First-principles data

Task: estimate the r2SCAN+rVV10 result for NaCaInBr4 (Imma).
Answer: calculated band gap 3.38 eV